First-principles data

| formula | symmetry | case | functional | remark | result |
|---|---|---|---|---|---|
| Mo5Si3 | I4/mcm | Cl on Si's site, the 4a Si site | r²SCAN | not checked against measurements | formation energy relative to that of Cl's most stable site (extreme Mo-rich limit, where a native defect costs no energy) 0.87 eV; formation energy relative to that of Cl's most stable site (extreme Si-rich limit, where a native defect costs no energy) 2.49 eV; formation energy relative to that of Cl's most stable site (chemical potentials midway between their two extremes) 1.08 eV |
| homogeneous gas-phase protolytic reaction between TaF₅ and HCl producing TaClF₄ and HF | - | - | transition-state theory with Eckart tunneling on ωB97M-V//ωB97X-D3(BJ) | this method missed its lab check on rates | log10 of the reaction probability per collision (100 °C, high-pressure limit) -6.6; log10 of the reaction probability per collision (200 °C, high-pressure limit) -6.0; log10 of the reaction probability per collision (300 °C, high-pressure limit) -5.6; log10 of the reaction probability per collision (400 °C, high-pressure limit) -5.3 |